DFT results

[PET-OMat-S (machine-learned potential)] GeS (space group R3m): frequency of the lowest Γ-point optical mode (negative values denote imaginary frequencies) = 138.4 cm⁻¹
[DFT-PBE] YZr2Co13C2 (space group P6/mmm): V/N = 12.1 Å³/atom
[PET-OMat-S (machine-learned potential)] K2Mg3Ga3 (space group R3m): V/N = 24.0 Å³/atom
[DFT-PBEsol] CsI (space group Fm-3m), (001) in-plane biaxial strain of +1.5%: strain energy per atom = 1.771 meV per atom, direction-averaged in-plane stress σip (positive for tension) = 0.358 GPa